crystal & case & theory & remark & core-level Ge 3d5/2 binding-energy shift (relative to Ge bonded to 4 F in gaseous GeF4) [eV] \\
\hline
amorphous SiO2 with 4.1 OH per nm² & Ge atom (in F2Ge; bonded to 2 F, and to 2 O of the surface) of the adsorbed product of the step O-H* + O-GeF3* → (O)2GeF2* + HF (earlier: GeF4 binds at O-H and loses F as HF), coverage 0.69 per nm² & PBEsol ΔSCF on r²SCAN+rVV10 geometries & not checked against measurements; one small patch, and a learned potential made the glass; the surface is metastable, as it has a lower form; a 3p hole stands in for the 3d one; the product may have lower forms & -1.64 \\